SmRu₃B₂ (#191) | GGA-PBE | E_form -0.42 eV atom⁻¹